DFT results

Within r²SCAN, a neutral missing Y atom (V_{Y}) in YPd5Te in P4/mmm, #123 (28-atom simulation cell, with respect to the elemental phases) is found to have a defect formation energy of 4.59 eV. A neutral missing O atom (V_{O}) (site 1 of 4) in SrGa2B2O7 in Cmcm, #63 (48-atom simulation cell, with respect to the elemental phases) was studied in SevenNet-l3i5 (machine-learned potential), where its defect formation energy equals 5.19 eV. A neutral missing Cu atom (V_{Cu}) (6-fold site) in CaCu7O12 in Im-3, #204 (40-atom simulation cell, with respect to the elemental phases) was studied in HSE (remark: doubtful: it includes the strain energy of another functional's geometry), where its defect formation energy equals 4.17 eV. Within SevenNet-0 (machine-learned potential), a neutral missing Hg atom (V_{Hg}) (site 2 of 2) in CdHg3S2Te2 in Amm2, #38 (32-atom simulation cell, with respect to the elemental phases) is found to have a defect formation energy of 0.78 eV.